Computed values

r²SCAN run on amorphous Fe₇₁B₂₃C₆ (remark: a learned potential made the glass) finished: constant-volume specific heat (harmonic approximation, 100 K) = 0.225 J/(g K), constant-volume specific heat (harmonic approximation, 150 K) = 0.334 J/(g K), constant-volume specific heat (harmonic approximation, 200 K) = 0.405 J/(g K), constant-volume specific heat (harmonic approximation, 250 K) = 0.452 J/(g K), constant-volume specific heat (harmonic approximation, 300 K) = 0.483 J/(g K), constant-volume specific heat (harmonic approximation, 400 K) = 0.520 J/(g K)
r2SCAN+rVV10 run on amorphous As₃₄Te₆₆ (remark: a learned potential made the glass) finished: constant-volume specific heat (harmonic approximation, 500 K) = 0.225 J/(g K), constant-volume specific heat (harmonic approximation, 600 K) = 0.226 J/(g K)
r2SCAN+rVV10 run on amorphous Si₀.₇₆La₀.₂₄O₀.₇₈₈N₀.₇₂₈ (remark: a learned potential made the glass) finished: constant-volume specific heat (harmonic approximation, 500 K) = 0.655 J/(g K), constant-volume specific heat (harmonic approximation, 600 K) = 0.694 J/(g K)
r2SCAN+rVV10 run on amorphous 34.2B₂O₃–34.9MgO–17.4SiO₂–13.4CaO (mol%) (remark: a learned potential made the glass) finished: constant-volume specific heat (harmonic approximation, 500 K) = 1.10 J/(g K), constant-volume specific heat (harmonic approximation, 600 K) = 1.18 J/(g K)
r2SCAN+rVV10 run on amorphous 75Al₂O₃–25Y₂O₃ (mol%) (remark: a learned potential made the glass) finished: constant-volume specific heat (harmonic approximation, 500 K) = 0.799 J/(g K), constant-volume specific heat (harmonic approximation, 600 K) = 0.837 J/(g K)
r2SCAN+rVV10 run on amorphous Si₂₉Te₃₉S₃₂ (remark: a learned potential made the glass) finished: constant-volume specific heat (harmonic approximation, 500 K) = 0.348 J/(g K), constant-volume specific heat (harmonic approximation, 600 K) = 0.353 J/(g K)
r2SCAN+rVV10 run on amorphous 41.8Al₂O₃–58.2SiO₂ (mol%) (remark: a learned potential made the glass) finished: constant-volume specific heat (harmonic approximation, 500 K) = 0.995 J/(g K), constant-volume specific heat (harmonic approximation, 600 K) = 1.06 J/(g K)
r2SCAN+rVV10 run on amorphous Si₆₂N₃₂H₆ (mass density 2.383 g cm⁻³) (remark: a learned potential made the glass) finished: constant-volume specific heat (harmonic approximation, 100 K) = 0.235 J/(g K), constant-volume specific heat (harmonic approximation, 150 K) = 0.403 J/(g K), constant-volume specific heat (harmonic approximation, 200 K) = 0.542 J/(g K), constant-volume specific heat (harmonic approximation, 250 K) = 0.652 J/(g K), constant-volume specific heat (harmonic approximation, 300 K) = 0.738 J/(g K), constant-volume specific heat (harmonic approximation, 400 K) = 0.859 J/(g K)
r2SCAN+rVV10 run on amorphous 39.5SnO₂–16.3Ga₂O₃–30.2ZnO–14SiO₂ (mol%) (remark: a learned potential made the glass) finished: constant-volume specific heat (harmonic approximation, 500 K) = 0.539 J/(g K), constant-volume specific heat (harmonic approximation, 600 K) = 0.559 J/(g K)
r²SCAN run on amorphous Co₈₅Hf₁₅ (remark: a learned potential made the glass) finished: constant-volume specific heat (harmonic approximation, 500 K) = 0.316 J/(g K), constant-volume specific heat (harmonic approximation, 600 K) = 0.318 J/(g K)
r2SCAN+rVV10 run on amorphous 57.1HfO₂–24.2La₂O₃–18.6ZrO₂ (mol%) (remark: a learned potential made the glass) finished: constant-volume specific heat (harmonic approximation, 100 K) = 0.141 J/(g K), constant-volume specific heat (harmonic approximation, 150 K) = 0.205 J/(g K), constant-volume specific heat (harmonic approximation, 200 K) = 0.252 J/(g K), constant-volume specific heat (harmonic approximation, 250 K) = 0.286 J/(g K), constant-volume specific heat (harmonic approximation, 300 K) = 0.310 J/(g K), constant-volume specific heat (harmonic approximation, 400 K) = 0.340 J/(g K)
r²SCAN run on amorphous Fe₇₂B₂₃Al₅ (remark: a learned potential made the glass) finished: constant-volume specific heat (harmonic approximation, 500 K) = 0.530 J/(g K), constant-volume specific heat (harmonic approximation, 600 K) = 0.540 J/(g K)
r2SCAN+rVV10 run on amorphous 62.6SiO₂–25.7GeO₂–11.7Na₂O (mol%) (remark: a learned potential made the glass) finished: constant-volume specific heat (harmonic approximation, 500 K) = 0.854 J/(g K), constant-volume specific heat (harmonic approximation, 600 K) = 0.901 J/(g K)
r2SCAN+rVV10 run on amorphous Si86Ti14 oxide (remark: a learned potential made the glass; the cells have voids) finished: constant-volume specific heat (harmonic approximation, 100 K) = 0.262 J/(g K), constant-volume specific heat (harmonic approximation, 150 K) = 0.408 J/(g K), constant-volume specific heat (harmonic approximation, 200 K) = 0.530 J/(g K), constant-volume specific heat (harmonic approximation, 250 K) = 0.633 J/(g K), constant-volume specific heat (harmonic approximation, 300 K) = 0.720 J/(g K), constant-volume specific heat (harmonic approximation, 400 K) = 0.852 J/(g K)
r2SCAN+rVV10 run on amorphous 43.9Ga₂O₃–41.7SnO₂–14.4HfO₂ (mol%) (remark: a learned potential made the glass) finished: constant-volume specific heat (harmonic approximation, 500 K) = 0.489 J/(g K), constant-volume specific heat (harmonic approximation, 600 K) = 0.506 J/(g K)
r2SCAN+rVV10 run on amorphous Si₉₃H₇ (mass density 2.303 g cm⁻³) (remark: a learned potential made the glass) finished: constant-volume specific heat (harmonic approximation, 100 K) = 0.300 J/(g K), constant-volume specific heat (harmonic approximation, 150 K) = 0.467 J/(g K), constant-volume specific heat (harmonic approximation, 200 K) = 0.593 J/(g K), constant-volume specific heat (harmonic approximation, 250 K) = 0.681 J/(g K), constant-volume specific heat (harmonic approximation, 300 K) = 0.741 J/(g K), constant-volume specific heat (harmonic approximation, 400 K) = 0.814 J/(g K)
r2SCAN+rVV10 run on amorphous Al79Zr21 oxide (remark: a learned potential made the glass) finished: constant-volume specific heat (harmonic approximation, 100 K) = 0.200 J/(g K), constant-volume specific heat (harmonic approximation, 150 K) = 0.346 J/(g K), constant-volume specific heat (harmonic approximation, 200 K) = 0.474 J/(g K), constant-volume specific heat (harmonic approximation, 250 K) = 0.577 J/(g K), constant-volume specific heat (harmonic approximation, 300 K) = 0.657 J/(g K), constant-volume specific heat (harmonic approximation, 400 K) = 0.766 J/(g K)
r2SCAN+rVV10 run on amorphous 83SiO₂–8.8P₂O₅–8.2Al₂O₃ (mol%) (remark: a learned potential made the glass; the cells have voids) finished: constant-volume specific heat (harmonic approximation, 500 K) = 0.969 J/(g K), constant-volume specific heat (harmonic approximation, 600 K) = 1.03 J/(g K)
r²SCAN run on amorphous Fe70Co17B8Hf5 (remark: a learned potential made the glass) finished: constant-volume specific heat (harmonic approximation, 500 K) = 0.406 J/(g K), constant-volume specific heat (harmonic approximation, 600 K) = 0.411 J/(g K)
r2SCAN+rVV10 run on amorphous Si48B30Al14Sr8 oxide (remark: a learned potential made the glass) finished: constant-volume specific heat (harmonic approximation, 100 K) = 0.275 J/(g K), constant-volume specific heat (harmonic approximation, 150 K) = 0.415 J/(g K), constant-volume specific heat (harmonic approximation, 200 K) = 0.535 J/(g K), constant-volume specific heat (harmonic approximation, 250 K) = 0.636 J/(g K), constant-volume specific heat (harmonic approximation, 300 K) = 0.722 J/(g K), constant-volume specific heat (harmonic approximation, 400 K) = 0.856 J/(g K)
r2SCAN+rVV10 run on amorphous Si₀.₆₃B₀.₂₁Mg₀.₁₆O₁.₂₁₉N₀.₃₄₄ (remark: a learned potential made the glass) finished: constant-volume specific heat (harmonic approximation, 100 K) = 0.258 J/(g K), constant-volume specific heat (harmonic approximation, 150 K) = 0.419 J/(g K), constant-volume specific heat (harmonic approximation, 200 K) = 0.558 J/(g K), constant-volume specific heat (harmonic approximation, 250 K) = 0.676 J/(g K), constant-volume specific heat (harmonic approximation, 300 K) = 0.775 J/(g K), constant-volume specific heat (harmonic approximation, 400 K) = 0.925 J/(g K)
r2SCAN+rVV10 run on amorphous Si62Ca38 oxide (remark: a learned potential made the glass) finished: constant-volume specific heat (harmonic approximation, 100 K) = 0.288 J/(g K), constant-volume specific heat (harmonic approximation, 150 K) = 0.441 J/(g K), constant-volume specific heat (harmonic approximation, 200 K) = 0.561 J/(g K), constant-volume specific heat (harmonic approximation, 250 K) = 0.656 J/(g K), constant-volume specific heat (harmonic approximation, 300 K) = 0.733 J/(g K), constant-volume specific heat (harmonic approximation, 400 K) = 0.845 J/(g K)
r2SCAN+rVV10 run on amorphous Ge49Se51 (remark: a learned potential made the glass) finished: constant-volume specific heat (harmonic approximation, 100 K) = 0.231 J/(g K), constant-volume specific heat (harmonic approximation, 150 K) = 0.275 J/(g K), constant-volume specific heat (harmonic approximation, 200 K) = 0.296 J/(g K), constant-volume specific heat (harmonic approximation, 250 K) = 0.307 J/(g K), constant-volume specific heat (harmonic approximation, 300 K) = 0.313 J/(g K), constant-volume specific heat (harmonic approximation, 400 K) = 0.320 J/(g K)
r2SCAN+rVV10 run on amorphous 29Al₂O₃–45.2SiO₂–16.8TiO₂–9BaO (mol%) (remark: a learned potential made the glass) finished: constant-volume specific heat (harmonic approximation, 100 K) = 0.239 J/(g K), constant-volume specific heat (harmonic approximation, 150 K) = 0.376 J/(g K), constant-volume specific heat (harmonic approximation, 200 K) = 0.492 J/(g K), constant-volume specific heat (harmonic approximation, 250 K) = 0.588 J/(g K), constant-volume specific heat (harmonic approximation, 300 K) = 0.665 J/(g K), constant-volume specific heat (harmonic approximation, 400 K) = 0.777 J/(g K)